Calculated properties

Formula & Symmetry & Functional & Remark & E$_{f}$ [eV per atom] \\
\hline
RuPd$_{2}$NiGe$_{2}$ & P$\bar{4}$m2 & LDA & doubtful: it includes the strain energy of another functional's geometry & -0.32 \\